DFT results

1. Ni4AuSe8 [F-43m]: DFT-r2SCAN nearest neighbours (Ni–Se) 2.38 Å, nearest neighbours (Au–Se) 2.49 Å
2. C<sub>6</sub>H<sub>15</sub>N<sub>3</sub>OP<sub>2</sub> [P-3, no. 147]: r²SCAN+rVV10 nearest neighbours (C–H) 1.09 Å, nearest neighbours (C–N) 1.46 Å, nearest neighbours (P–O) 1.49 Å, nearest neighbours (P–N) 1.71 Å
3. Ti<sub>2</sub>NbSi [Cmcm, no. 63]: DFT-r2SCAN nearest neighbours (Ti–Si) 2.55 Å, nearest neighbours (Nb–Si) 2.67 Å
4. NaDySeS [R3m, no. 160]: DFT-r2SCAN nearest neighbours (Dy–S) 2.76 Å, nearest neighbours (Dy–Se) 2.85 Å, nearest neighbours (Na–S) 2.95 Å
5. TaMo3 [Imma]: DFT-r2SCAN nearest neighbours (Mo–Mo) 2.67 Å, nearest neighbours (Ta–Mo) 2.76 Å
6. LiAc2RuO6 [P21/c]: DFT-r2SCAN nearest neighbours (Ru–O) 1.95 Å, nearest neighbours (Li–O) 2.07 Å, nearest neighbours (Ac–O) 2.54 Å
7. Nb<sub>3</sub>WMo<sub>8</sub> [Immm, no. 71]: DFT-r2SCAN nearest neighbours (Mo–Mo) 2.71 Å, nearest neighbours (Nb–Mo) 2.76 Å, nearest neighbours (W–Mo) 2.76 Å
8. Mg<sub>30</sub>ZnCrO<sub>32</sub> [P4/mmm, no. 123]: r²SCAN+U nearest neighbours (Zn–O) 2.00 Å, nearest neighbours (Mg–O) 2.04 Å, nearest neighbours (Cr–O) 2.10 Å